Calculated properties

formula, symmetry, functional, result
BaAl2Sb2O7, R32, DFT (r2SCAN), mean phonon frequency (Ba) 84 cm-1; mean phonon frequency (Al) 484 cm-1; mean phonon frequency (Sb) 167 cm-1; mean phonon frequency (O) 445 cm-1
Ca2KCsSb2, P4mm, r2SCAN+rVV10, mean phonon frequency (Cs) 53 cm-1; mean phonon frequency (K) 70 cm-1; mean phonon frequency (Ca) 167 cm-1; mean phonon frequency (Sb) 88 cm-1